Calculated properties

Q: What does G0W0@ωB97X-D3(BJ)//ωB97X-D3(BJ) give for gaseous Sn(NMe2)4 (name: tetrakis(dimethylamido)tin (TDMASn)) (remark: not checked against measurements)?
A: The ionisation energy of occupied level 2, counted from the highest, degenerate levels grouped is 8.5 eV, the ionisation energy of occupied level 3, counted from the highest, degenerate levels grouped is 9.1 eV, the ionisation energy of occupied level 4, counted from the highest, degenerate levels grouped is 10.8 eV, the ionisation energy of occupied level 5, counted from the highest, degenerate levels grouped is 11.5 eV, the ionisation energy of occupied level 6, counted from the highest, degenerate levels grouped is 12.9 eV and the ionisation energy of occupied level 7, counted from the highest, degenerate levels grouped is 13.5 eV.

Task: estimate the DFT-PBEsol result for the band of the bend of CH bonded to two C and Ru (mixed with the C-C stretch of CH bonded to two C and Ru; the 4th highest in wavenumber of 6 such; 2 modes per cell) at the reacting site after the step O-H* + RuCp2 → O-Ru(C5H5)* + CpH on hydroxylated m-HfO₂(1̄11) with 2.3 terminal and 2.3 bridging OH groups per nm² (1.3 nm² supercell) (remark: not checked against measurements; the product may have lower forms; rough, from few k-points).
Answer: IR intensity per cell summed over both in-plane directions 56 km/mol